According to DFT-HSE06, the (100) surface of Cs2HgClBr3 (space group Immm) (8.2 Å film) has a computed minimum direct energy gap of 3.120 eV. At the DFT-r2SCAN level, an AuAl(0001) slab (space group P63/mcm) (film thickness 7.1 Å) shows an average nearest-neighbor distance of 2.545 Å, a distance between the top and bottom atomic planes of the slab of 4.784 Å and a shortest interatomic distance of 2.536 Å. According to PBEsol+DMFT, a WMnFeAl(110) slab (space group F-43m) (film thickness 4.1 Å) has a largest long-lived d-shell local moment in the paramagnetic state of 1.644 μ_B, a largest instantaneous d-shell moment m_inst of 2.471 μ_B and a quasiparticle mass enhancement 1/Z of 2.566. According to DFT-HSE06, Ir substituting for Rh in Sc4Rh2CoZn (space group R-3m) (1 in 8) has a substitution energy of -0.19 eV.